When the band of the Si-O stretch of OH bonded to Si (mixed with the motion of the slab's own bonds; symmetric Si-O stretch of OH bonded to Si; 4 modes per cell) at the reacting site before the step O-H* + HfCl4 → O-HfCl3* + HCl on amorphous SiO2 surface with 4.1 OH groups per nm² (1.5 nm² cell) is calculated with DFT-PBEsol (remark: not checked against measurements; one small patch, and a learned potential made the glass; rough, from few k-points), the integrated IR absorption intensity per cell, summed over both in-plane polarisations is 560 km/mol.

When the band of the bend of OH bonded to Ga (the higher in wavenumber of 2 such; one mode per cell) on amorphous InGaZnO4 surface with 6.9 OH groups per nm² (1.2 nm² cell) is calculated with rev-vdW-DF2 (remark: not checked against measurements; one small patch, and a learned potential made the glass), the per-cell infrared absorption intensity for light polarized normal to the surface is 13 km/mol.

When the band of the antisymmetric stretch of H bonded to Ge and Si (one mode per cell) at the reacting site after the step Ge2H6(g) → Ge2H5* + H* (at neighbouring atoms of two dimers in one row (bare Si and bare Si)) on clean Si(001)-(2×1) surface (2.4 nm² cell) is calculated with DFT-PBEsol (remark: not checked against measurements; the product may have lower forms; rough, from few k-points), the integrated IR absorption intensity per cell, summed over both in-plane polarisations is 4.9 km/mol.

We ran DFT-PBEsol on the band of the umbrella of SiH3 bonded to Si (one mode per cell) at the reacting site after the step Si2H6(g) → Si2H5* + H* (at two bonded surface atoms (bare Ge and bare Ge)) on otherwise hydrogen-covered germanium (110) face (1.4 nm² cell) (remark: not checked against measurements; the product may have lower forms) and found that its per-cell infrared absorption intensity for light polarized normal to the surface is 26 km/mol.

We ran DFT-PBEsol on the band of the N-H stretch of weakly hydrogen-bonded NH bonded to two Si (mixed with the N-H stretch of hydrogen-bonded NH bonded to two Si; one mode per cell) at the reacting site after the step Mo(CO)6 → Mo(CO)5* + CO on (0001) face of beta-Si3N4 carrying 6.0 NH2 sites and 6.0 NH sites per nm² (1.5 nm² cell) (remark: not checked against measurements; the product may have lower forms) and found that its per-cell infrared absorption intensity for light polarized normal to the surface is 6.6 km/mol.

We ran r2SCAN+rVV10 on the band of the Al-N stretch of NH2 bonded to Al (mixed with the rock of NH2 bonded to Al; motion of the slab's own bonds; the higher in wavenumber of 2 such; one mode per cell) at the reacting site before the step N-H* + MoO2Cl2 → N-MoO2Cl* + HCl on AlN(10-10), with one NH2 on each top Al and one H on each top N (0.9 nm² cell) (remark: not checked against measurements) and found that its per-cell infrared absorption intensity for light polarized normal to the surface is 42 km/mol.

We ran DFT-PBEsol on the band of the antisymmetric stretch of H bonded to two Ga (mixed with the symmetric stretch of H bonded to two Ga; one mode per cell) at the reacting site after the step H2(g) → H* + H* (at an adatom and the nearest rest atom (bare Ga and bare Ga)) on clean GaN(0001)-2×2 with Ga adatoms (1.0 nm² cell) (remark: not checked against measurements; the product may have lower forms) and found that its per-cell infrared absorption intensity for light polarized normal to the surface is 10 km/mol.

We ran rev-vdW-DF2 on the band of the antisymmetric Hf-Cl stretch of Cl bonded to Hf (one mode per cell) at the reacting site after the step O-H* + HfCl4 → O-HfCl3* + HCl on hydroxyl-covered (0001) face of alpha-Al2O3 with 15.3 bridged OH groups/nm² (1.4 nm² cell) (remark: not checked against measurements; the product may have lower forms; less sure, as it couples to atoms that were held) and found that its per-cell infrared absorption intensity for light polarized normal to the surface is 4.9 km/mol.

We ran r2SCAN+rVV10 on the band of the up-and-down vibration of H bonded to three Ru (mixed with the rock of CH3 bonded to O; one mode per cell) at the reacting site before the step OMe* + H* → MeOH (earlier: MeOH dissociates at a bond to H) on clean (0001) surface of ruthenium (1.0 nm² cell) (remark: not checked against measurements) and found that its per-cell infrared absorption intensity for light polarized normal to the surface is 0.2 km/mol.

When the band of the rock of SiH3 bonded to Si (mixed with the motion of the slab's own bonds; 4 modes per cell) at the reacting site after the step Si2H6(g) → SiH3* + SiH3* (at the two atoms of one dimer (bare Si and bare Si)) on otherwise hydrogen-passivated Si0.5Ge0.5(001)-2×1 surface (2.5 nm² cell) is calculated with DFT-PBEsol (remark: not checked against measurements; the product may have lower forms), the per-cell infrared absorption intensity for light polarized normal to the surface is 0.7 km/mol.

We ran rev-vdW-DF2 on the band of the skeletal bend at Mo bonded to Cl and four O (mixed with the skeletal bend at Hf bonded to seven O; one mode per cell) at the reacting site after the step MoO2Cl2 → MoO2Cl* + Cl* on bare m-HfO2(-111) (1.3 nm² cell) (remark: not checked against measurements; the product may have lower forms) and found that its per-cell infrared absorption intensity for light polarized normal to the surface is 27 km/mol.